First-principles data

compound & space group & system & method & remark & result \\
\hline
MoTa₄As₄ & No. 87 & - & DFT (r2SCAN) & - & heat of formation -0.6 eV per atom \\
AlYC & No. 63 & - & DFT (r2SCAN) & - & mean surface energy of the equilibrium morphology 1.04 J m⁻²; relative area of the most exposed facet family in the Wulff construction 74 %; Wulff shape flatness 1.049; degree of elongation of the equilibrium particle shape 1.43; sphericity (Wulff construction) 0.87; energy of formation of a 5 nm nanocrystal -0.167 eV per atom \\
Cd2BeTe3 & Cmc21 & - & r2SCAN+rVV10 & - & ρ 5.71 g/cm³; energy above the convex hull of competing phases 13 meV/atom; energy of cohesion 2.83 eV per atom \\
monoclinic lithium zirconate & No. 15 & (10-1) face & DFT (r2SCAN) & - & molecular H₂ adsorption energy (DFT, r2SCAN) -0.12 eV \\
Cr₈Y₇LaTe₈O₄₈ & No. 2 & (1-101) face & r2SCAN+U & may be polar & surface energy γ 1.3 J m⁻² \\
sodium yttrium bromide & No. 14 & - & derived from HSE06, and from the study of self-trapping (r2SCAN+rVV10, with the carrier's self-interaction removed) & - & calculated energy gap minus the level depth of the self-trapped hole polaron 3.28 eV \\
Ag7CuGe4Se4S8 & P1 & - & DD-r2SCANH with spin-orbit coupling & - & calculated band gap 1.5 eV \\
Zr2AlN & P63/mmc & (20-21) surface & DFT (r2SCAN) & - & surface energy γ 1.7 J m⁻² \\
Mn2TeO6 & P42/mnm & (100) surface & r2SCAN+U & - & surface energy γ 0.9 J m⁻² \\
BaAg2SnS4 & P3121 & - & DFT (r2SCAN) & - & heat of formation -0.9 eV per atom \\
PbSb2O6 & P-31m & - & hybrid DFT (HSE06) & - & heat of formation -1.4 eV per atom \\
MnNiAg₂O₄ & No. 10 & - & r2SCAN+U & - & incompressibility 153 GPa \\
Pt₂Mg₃Sc₃ & No. 189 & - & DFT (r2SCAN) & - & heat of formation -0.7 eV per atom \\
NiMgHo & No. 189 & - & DFT (r2SCAN) & - & mean atomic volume 20 Å³ per atom \\
Mn4Ni15Ga & P4/mmm & (102) surface & DFT (r2SCAN) & - & surface energy γ 2.6 J m⁻² \\
Ta₂Si₂O₇ & No. 36 & (010) face & HSE06, as a correction to r2SCAN & the crystal distorts in a learned potential & electron affinity (EA) from the HSE06 hybrid functional 4.25 eV; HSE06 E_vac − E_VBM at the most stable surface 5.94 eV \\